DFT results

Task: estimate the DFT (PBEsol) result for Ni adatom at a close-packed Ag(100) step (remark: the same calculation in r2SCAN+rVV10 missed its lab check on metal adatoms; the adatom is metastable, as it's lower once it enters or rearranges the surface; functionals disagree on its spin).
Answer: step-foot adsorption energy, E_ads = E(slab+atom) − E(slab) − E(atom) -3.921 eV

Q: What does DFT (PBEsol) give for Fe/Ir(111) (single adatom, B step, triangular microfacet) (remark: the same calculation in r2SCAN+rVV10 missed its lab check on metal adatoms)?
A: The step-foot adsorption energy, E_ads = E(slab+atom) − E(slab) − E(atom) is -5.755 eV.

Q: What does RPBE give for an isolated Ir adatom at the A step of stepped Al(111) (square microfacet) (remark: the same calculation in r2SCAN+rVV10 missed its lab check on metal adatoms; the adatom is metastable, as it's lower once it enters or rearranges the surface)?
A: The step-foot adsorption energy, E_ads = E(slab+atom) − E(slab) − E(atom) is -7.585 eV.